Simulation summary

[DFT (PBEsol)] Cu5AuSn2 (Amm2, #38), under biaxial strain of -1.5% in the (001) plane: mean density of states in a window of roughly ±0.2 eV centred on EF = 0.253 states/eV per atom, E_strained − E_unstrained = 3.106 meV per atom, direction-averaged in-plane stress σip (positive for tension) = -2.225 GPa
[DFT (PBEsol)] Fe4CoAl2 (R-3m): mean density of states in a window of roughly ±0.2 eV centred on EF = 0.886 states/eV per atom, spin polarization around the Fermi energy = 12.33 %, largest local spin magnetic moment μ_spin = 2.051 μB, magnetocrystalline anisotropy energy E_MCA (positive favors an easy axis) = 0.090 meV per atom, uniaxial magnetocrystalline anisotropy constant Ku (positive for easy axis) = 1.280 MJ/m³, orbital magnetic moment μL of the most magnetic species = 0.042 μB
[MS0] Ti5Mg2 (C2/m, #12), +2.25% uniaxial deformation along [010]: mean density of states in a window of roughly ±0.2 eV centred on EF = 1.252 states/eV per atom
[DFT (PBEsol)] Sc2PdAl4Ge2 (I4/mmm): mean density of states in a window of roughly ±0.2 eV centred on EF = 0.355 states/eV per atom
[r2SCAN+SOC] RuFe2Al3 (P4/mmm, #123): mean density of states in a window of roughly ±0.2 eV centred on EF = 0.808 states/eV per atom, largest local spin magnetic moment μ_spin = 1.759 μB, highest atom-resolved orbital moment mL in absolute value = 0.045 μB
[HLE17] ScAuIn5 (P4/mmm), -3% uniaxial strain along [001], other dimensions held: mean density of states in a window of roughly ±0.2 eV centred on EF = 0.474 states/eV per atom
[hybrid DFT (HSE06)] FeNi3 (I4/mmm, #139): mean density of states in a window of roughly ±0.2 eV centred on EF = 0.301 states/eV per atom, spin polarization around the Fermi energy = -30.91 %, largest local spin magnetic moment μ_spin = 3.457 μB; vs measured: FeNi3 (Pm-3m): ordered moment = 3 μB (for Fe, ordered alloy, approximate value, neutron scattering)
[DFT (PBEsol)] ScRuCuSn (F-43m, #216), with the lattice vectors of ScCoCuSn: mean density of states in a window of roughly ±0.2 eV centred on EF = 0.638 states/eV per atom, mean Fermi speed = 4.377 10⁵ m/s, isotropic shear modulus μ (Hill approximation) = 48.50 GPa, Young's modulus (Voigt–Reuss–Hill average) = 134.5 GPa, C11 = 223.5 GPa, C12 = 183.2 GPa
[optPBE-vdW] TiAu5As (P4/mmm, #123): mean density of states in a window of roughly ±0.2 eV centred on EF = 0.660 states/eV per atom, spin polarization around the Fermi energy = 2.15 %, largest local spin magnetic moment μ_spin = 0.520 μB
[DFT-LDA] IrPtNiSi3 (Pmm2): mean density of states in a window of roughly ±0.2 eV centred on EF = 0.417 states/eV per atom
[r2SCAN+SOC] Rh2PbAs (Pmc2_1, #26), with the lattice vectors of Rh2GeAs: mean density of states in a window of roughly ±0.2 eV centred on EF = 0.224 states/eV per atom
[r2SCAN-L] In2AlSb3 (I4/mmm, #139): mean density of states in a window of roughly ±0.2 eV centred on EF = 0.609 states/eV per atom